r2SCAN+rVV10 predicts that orthorhombic CsLuMnSe3 (space group Cmcm) has an avg. Bader vol. (Cs) of 37.3 Å³, an avg. Bader vol. (Lu) of 14.5 Å³, an avg. Bader vol. (Mn) of 14.0 Å³ and an avg. Bader vol. (Se) of 36.5 Å³.

r²SCAN gives hexagonal Y3Ag3Ge2Si (space group P-62m) an avg. Bader vol. (Y) of 15.9 Å³, an avg. Bader vol. (Ag) of 21.1 Å³, an avg. Bader vol. (Ge) of 25.8 Å³ and an avg. Bader vol. (Si) of 21.0 Å³.

r²SCAN gives Hf3Ta3N (space group Fd-3m) an avg. Bader vol. (Hf) of 15.6 Å³, an avg. Bader vol. (Ta) of 21.0 Å³ and an avg. Bader vol. (N) of 12.8 Å³.

r²SCAN predicts that rhombohedral Sc4CoRu2Sn (space group R-3m) has an avg. Bader vol. (Sc) of 10.7 Å³, an avg. Bader vol. (Co) of 19.3 Å³, an avg. Bader vol. (Ru) of 26.0 Å³ and an avg. Bader vol. (Sn) of 26.5 Å³.

r2SCAN+rVV10 gives monoclinic BaGdI4 (space group C2/c) an avg. Bader vol. (Ba) of 28.6 Å³, an avg. Bader vol. (Gd) of 20.3 Å³ and an avg. Bader vol. (I) of 45.9 Å³.

r²SCAN predicts that rhombohedral Ca3Cu8Ga (space group R3m) has an avg. Bader vol. (Ca) of 12.9 Å³, an avg. Bader vol. (Cu) of 16.5 Å³ and an avg. Bader vol. (Ga) of 19.7 Å³.

r²SCAN gives cubic Na2MoO3(SeO3) (space group P213) an avg. Bader vol. (Na) of 9.2 Å³, an avg. Bader vol. (Mo) of 9.3 Å³, an avg. Bader vol. (Se) of 16.6 Å³ and an avg. Bader vol. (O) of 16.6 Å³.

r2SCAN+U predicts that triclinic ZnCrP2O7 (space group P-1) has an avg. Bader vol. (Zn) of 10.4 Å³, an avg. Bader vol. (Cr) of 11.5 Å³, an avg. Bader vol. (P) of 2.8 Å³ and an avg. Bader vol. (O) of 14.4 Å³.

r2SCAN+U gives monoclinic MnSn2F6 (space group C2/c) an avg. Bader vol. (Mn) of 11.0 Å³, an avg. Bader vol. (Sn) of 26.3 Å³ and an avg. Bader vol. (F) of 15.2 Å³.

r²SCAN predicts that tetragonal Ba3PbF8 (space group I4/mmm) has an avg. Bader vol. (Ba) of 24.1 Å³, an avg. Bader vol. (Pb) of 21.6 Å³ and an avg. Bader vol. (F) of 16.2 Å³.

r²SCAN gives monoclinic CaP7 (space group P21/c) an avg. Bader vol. (Ca) of 14.2 Å³ and an avg. Bader vol. (P) of 21.5 Å³.

r²SCAN gives triclinic BaCu2SiSeS3 (space group P1) an avg. Bader vol. (Ba) of 27.2 Å³, an avg. Bader vol. (Cu) of 16.4 Å³, an avg. Bader vol. (Si) of 6.3 Å³, an avg. Bader vol. (Se) of 33.0 Å³ and an avg. Bader vol. (S) of 28.1 Å³.

r²SCAN predicts that cubic MgRhPdSn (space group F-43m) has an avg. Bader vol. (Mg) of 5.3 Å³, an avg. Bader vol. (Rh) of 21.3 Å³, an avg. Bader vol. (Pd) of 20.1 Å³ and an avg. Bader vol. (Sn) of 17.8 Å³.

r2SCAN+U predicts that monoclinic Cs2NpO2(SO4)2 (space group P21/c) has an avg. Bader vol. (Cs) of 37.4 Å³, an avg. Bader vol. (Np) of 14.3 Å³, an avg. Bader vol. (S) of 3.6 Å³ and an avg. Bader vol. (O) of 17.2 Å³.

r²SCAN predicts that tetragonal Ta3W2Fe (space group P4/mmm) has an avg. Bader vol. (Ta) of 14.8 Å³, an avg. Bader vol. (W) of 18.7 Å³ and an avg. Bader vol. (Fe) of 14.7 Å³.

r²SCAN predicts that tetragonal Pt2RhSn (space group P4/mmm) has an avg. Bader vol. (Pt) of 17.3 Å³, an avg. Bader vol. (Rh) of 15.1 Å³ and an avg. Bader vol. (Sn) of 13.6 Å³.

r2SCAN+rVV10 gives monoclinic RbAg3TeSe (space group C2/m) an avg. Bader vol. (Rb) of 28.8 Å³, an avg. Bader vol. (Ag) of 20.2 Å³, an avg. Bader vol. (Te) of 36.9 Å³ and an avg. Bader vol. (Se) of 32.1 Å³.

r2SCAN+rVV10 predicts that monoclinic C10H8BrNO3 (space group P21) has an avg. Bader vol. (C) of 9.7 Å³, an avg. Bader vol. (H) of 5.9 Å³, an avg. Bader vol. (O) of 15.8 Å³, an avg. Bader vol. (N) of 9.2 Å³ and an avg. Bader vol. (Br) of 34.0 Å³.

r2SCAN+rVV10 predicts that tetragonal Cs3In2I5Br2 (space group I4/mmm) has an avg. Bader vol. (Cs) of 42.7 Å³, an avg. Bader vol. (In) of 20.7 Å³, an avg. Bader vol. (I) of 49.4 Å³ and an avg. Bader vol. (Br) of 48.0 Å³.

r²SCAN predicts that rhombohedral Ba4Au3 (space group R-3m) has an avg. Bader vol. (Ba) of 31.6 Å³ and an avg. Bader vol. (Au) of 42.6 Å³.

r²SCAN gives cubic NaIrCdH6 (space group F-43m) an avg. Bader vol. (Na) of 8.1 Å³, an avg. Bader vol. (Ir) of 18.1 Å³, an avg. Bader vol. (Cd) of 16.6 Å³ and an avg. Bader vol. (H) of 6.9 Å³.

r²SCAN gives orthorhombic Sc4BSe3 (space group Cmmm) an avg. Bader vol. (Sc) of 11.1 Å³, an avg. Bader vol. (B) of 23.0 Å³ and an avg. Bader vol. (Se) of 28.6 Å³.

r²SCAN predicts that orthorhombic CrMnRu4 (space group Amm2) has an avg. Bader vol. (Cr) of 10.0 Å³, an avg. Bader vol. (Mn) of 10.3 Å³ and an avg. Bader vol. (Ru) of 15.0 Å³.

r²SCAN predicts that orthorhombic Er2SiO4Se (space group Pbcm) has an avg. Bader vol. (Er) of 13.1 Å³, an avg. Bader vol. (Si) of 2.7 Å³, an avg. Bader vol. (O) of 12.8 Å³ and an avg. Bader vol. (Se) of 29.1 Å³.